Computed values

[PBEsol] hexagonal Mo2Si in P-62m: ab-plane electron-phonon resistivity at 300 K = 165.6 μΩ-cm, c-axis resistivity due to electron-phonon scattering at 300 K = 38.56 μΩ-cm, e-ph coupling constant = 0.582, electronic mean free path at T = 300 K = 2.683 nm